First-principles data

- trigonal NTa2 (No. 162), bromine hopping between interstitial positions, highest-energy transition state of 3D migration, Br with 5 Ta and 3 N neighbors, host Ta off-site: DFT-r2SCAN vibrational energy ħω of Br in the fixed host (lower of two modes across the path) 38 meV, vibrational energy ħω of Br in the fixed host (higher of two modes across the path) 45 meV